r2SCAN predicts that CsNO3 [R32] has a lowest zone-center optical phonon frequency (negative if imaginary) of -60.28 cm⁻¹.